[B2GP-PLYP-D3(BJ)//ωB97X-D3(BJ)] gas-phase dissociation Te(NH2)(NEtMe) → Te(NEtMe) + NH2 (remark: not checked against measurements): bond dissociation energy at 0 K = 2.14 eV
[B2GP-PLYP-D3(BJ)//ωB97X-D3(BJ)] the gas-phase dissociation AlF → Al + F (remark: not checked against measurements): bond dissociation energy at 0 K = 6.89 eV
[ωB97M-V//ωB97X-D3(BJ)] gas-phase dissociation ReO2(OMe) → ReO2 + OCH3 (remark: not checked against measurements): bond dissociation energy at 0 K = 4.82 eV
[PBE0-D3(BJ)//ωB97X-D3(BJ)] cleavage of the BO–H bond in gas-phase B(O)H (remark: not checked against measurements): bond dissociation energy at 0 K = 4.63 eV
[ωB97M-V//ωB97X-D3(BJ)] cleavage of the Mo(CO)5–Cl bond in gas-phase MoCl(CO)5 (remark: not checked against measurements): bond dissociation energy at 0 K = 2.83 eV
[PBE0-D3(BJ)//ωB97X-D3(BJ)] dissociation of gaseous TiCl2(NH2) into TiCl2 and NH2 (remark: not checked against measurements): bond dissociation energy at 0 K = 3.80 eV
[B2GP-PLYP-D3(BJ)//ωB97X-D3(BJ)] gas-phase dissociation AlMe(vinyl) → AlMe + C2H3 (remark: not checked against measurements): bond dissociation energy at 0 K = 2.28 eV
[r²SCAN-D4//ωB97X-D3(BJ)] gas-phase dissociation Si(NH2)(NMe2) → Si(NH2) + NMe2 (remark: not checked against measurements): bond dissociation energy at 0 K = 3.48 eV
[PBE0-D3(BJ)//ωB97X-D3(BJ)] the gas-phase dissociation CH2(SiMe3)2 → (CH3)2SiCH2Si(CH3)3 + CH3, parent molecule: bis(trimethylsilyl)methane (remark: not checked against measurements): bond dissociation energy at 0 K = 3.76 eV
[ωB97M-V//ωB97X-D3(BJ)] gas-phase dissociation Nb(NtBu)F2 → NbF2 + NtBu (remark: not checked against measurements): bond dissociation energy at 0 K = 5.08 eV
[PBE0-D3(BJ)//ωB97X-D3(BJ)] gas-phase dissociation CoCp(N2) → CoCp + N2 (remark: not checked against measurements): bond dissociation energy at 0 K = 1.16 eV
[ωB97M-V//ωB97X-D3(BJ)] gas-phase dissociation SnMe3(CF3) → SnMe3 + CF3 (remark: not checked against measurements): bond dissociation energy at 0 K = 3.13 eV
[r²SCAN-D4//ωB97X-D3(BJ)] gas-phase dissociation PMe2(NHMe) → PMe2 + NHMe (remark: not checked against measurements): bond dissociation energy at 0 K = 2.89 eV
[B2GP-PLYP-D3(BJ)//ωB97X-D3(BJ)] cleavage of the Si(NH3)–F bond in gas-phase SiF(NH3) (remark: not checked against measurements): bond dissociation energy at 0 K = 5.87 eV
[PBE0-D3(BJ)//ωB97X-D3(BJ)] gas-phase dissociation MoO(acac)2 → MoO(acac) + acac, acac: acetylacetonato (remark: not checked against measurements; a ground state's spin is unsure): bond dissociation energy at 0 K = 4.14 eV
[CCSD(T)//ωB97X-D3(BJ)] cleavage of the Mo(O)H–Cl bond in gas-phase Mo(O)HCl (remark: not checked against measurements; some of this molecule's thresholds have a large triples correction): bond dissociation energy at 0 K = 4.68 eV